compound; symmetry; case; functional; remark; result
Al₃Mo₂V₂; R3̄m, #166; -; PBEsol; -; "electronic density of states near the Fermi level (within about 0.2 eV) 0.712 states/eV per atom; Voigt–Reuss–Hill shear modulus 60.36 GPa; Young's modulus E in the Hill approximation 163.1 GPa; elastic constant C11 279.6 GPa; elastic constant C12 139.6 GPa; elastic constant C13 125.5 GPa"
InCu₂(0 0 1); Cmcm, #63; slab thickness = 8.5 Å; r2SCAN; -; WF 4.46 eV
W₂TaHfSi₂; Fmm2, #42; -; HSE06; -; calculated electronic band gap 0.00 eV
purple plague (AuAl2); Fm-3m; Ti substituting for Au, 1 in 8; PBEsol; -; electronic density of states near the Fermi level (within about 0.4 eV) 0.354 states/eV per atom
Rh₂ThB₂C; I4/mmm, #139; -; PBEsol; -; E_f -0.71 eV atom⁻¹
antiperovskite InSc₃N; -; point defect Pb_In, 1 of 7 replaced; r2SCAN; -; "cell length a 4.457 Å; average nearest-neighbor distance at the 12-coordinate dopant site 3.169 Å; relative variation of the volume per atom 0.122 %"
vanadium; Pm3̄n, #223; point defect v_V⁰ (12-fold site), pure-element reservoirs, 32-atom supercell; HSE06; doubtful: it includes the strain energy of another functional's geometry; formation enthalpy 2.90 eV
GaInPSb(112̄0); P3m1, #156; slab thickness = 4.2 Å; PBEsol; -; ionization potential 5.27 eV
Cu₅PdBaP₂; P4/mmm, #123; -; WC; -; electronic density of states near the Fermi level (within about 0.4 eV) 0.347 states/eV per atom
La7Ni16; Fmm2; Co substituting for Ni (6-fold site), 1 in 32; MACE-MPA-0 (machine-learned potential); -; substitution energy E_sub 0.50 eV
AuCs₄Br₃; Cmmm, #65; point defect Csᵢ⁰, pure-element reservoirs, 32-atom supercell; PBEsol; -; formation enthalpy 1.29 eV
CoAgAl2; P-3m1; (11-20) surface, 8.5 Å film; GAM; doubtful: it includes the strain energy of another functional's geometry; surface energy per unit area 1.97 J/m^2
CrW(0 0 1); Imma, #74; slab thickness = 4.3 Å; HISS+SOC; doubtful: it includes the strain energy of another functional's geometry; surface energy per unit area 3.74 J/m^2
Hg₂SiTe₄; I4̄, #82; point defect Cd_Hg (site 2 of 2), 1 of 10 replaced; r2SCAN; -; "cell length a 6.141 Å; c 12.27 Å; average nearest-neighbor distance at the 4-coordinate dopant site 2.844 Å; relative variation of the volume per atom 0.071 %"
AlIn₂P₃; Cm, #8; -; HSE12; -; calculated Eg (direct) 2.436 eV
RhNb; P4/mmm, #123; point defect Cu_Rh, 1 of 16 replaced; r²SCAN+SOC; -; electronic density of states near the Fermi level (within about 0.4 eV) 0.825 states/eV per atom
ordered Zr₀.₅Ti₀.₅Se₂; P2/m, #10; point defect Ta_Ti, 1 of 4 replaced; HSE12s; -; electronic density of states near the Fermi level (within about 0.4 eV) 0.234 states/eV per atom
AlIn₂Sc₅; I4/mmm, #139; point defect V_In⁰, pure-element reservoirs, 32-atom supercell; HSE06; doubtful: it includes the strain energy of another functional's geometry; formation enthalpy 2.35 eV
Ti6RuFe; I4/mmm; (100) surface, 6.3 Å film; PET-OMat-S (machine-learned potential); -; surface energy per unit area 1.78 J/m^2
Ir8In; I4/mmm; -; MACE-MPA-0 (machine-learned potential); without LO-TO splitting; top zone-centre optical mode 180 cm⁻¹
Mg2Rh; P-62m; (10-10) surface, 19.4 Å film; HSE06; -; electronic density of states near the Fermi level (within about 0.2 eV) 0.271 states/eV per atom
zinc selenide; -; point defect Zr_Zn, 1 of 16 replaced; LDA; -; "M_tot per cell 1.909 μB; maximum spin magnetic moment on a single atom 0.898 μB"
SnZn₁₄Pt₂₀Mg₅; I4/m, #87; -; r2SCAN; doubtful; electronic density of states near the Fermi level (within about 0.4 eV) 0.226 states/eV per atom
Sn₃HgSbP(0 1 0); P2₁/m, #11; slab thickness = 4.0 Å; PBEsol; -; "average nearest-neighbor distance ⟨dNN⟩ 2.785 Å; geometric slab thickness excluding atomic radii 2.643 Å; minimum nearest-neighbour distance 2.636 Å"